Sn$_2$BiNbO$_6$ (space group Pmm2, #25) by r²SCAN+rVV10 => electron band mass 0.62 m₀
InGaAl₂N₄ (space group P-6m2), at a pressure of 4 GPa by r2SCAN meta-GGA => electron band mass 0.20 m₀
Sr$_2$ZnN$_2$ (space group I4/mmm, #139), under biaxial strain of -1% in the (100) plane by GLLB-SC => electron band mass 0.43 m₀
Ge4SSeTe2, sheet, +2% biaxial strain in its plane by DFT (PBE) => electron band mass 0.23 m₀
CsKSnF$_6$ (space group P3m1, #156) by DFT-LDA => electron band mass 0.64 m₀
CdZnTe2 (space group Cm), +1.5% biaxial strain in the (001) plane by GLLB-SC => electron band mass 0.09 m₀
In$_2$GaAl$_3$N$_6$ (space group P31m, #157) by DFT (PBE) => electron band mass 0.17 m₀
high quartz (silica), under biaxial strain of -1% in the (11$\bar{2}$0) plane by DFT (PBE) => electron band mass 0.52 m₀; vs observed: SiO2 (amorphous): electron mass 0.5 m_e (film, tunnelling effective mass, thermally grown thin oxide, Fowler-Nordheim tunnelling)
tetragonal BaTiO3 (space group P4mm), -1.2% biaxial strain in the (110) plane by DFT (PBEsol) => electron band mass 0.61 m₀; vs observed: BaTiO3 (P4mm): electron mass 6.5 m_e (n-type)
ZrSn$_3$S$_8$ (space group R$\bar{3}$m, #166) by DFT (PBE) => electron band mass 0.47 m₀
Ge$_3$Si$_3$N$_8$ (space group P$\bar{6}$, #174) by GLLB-SC => electron band mass 0.36 m₀
CsAsF6 (space group R-3), on the lattice of CsSbF6 by RPBE => electron band mass 1.33 m₀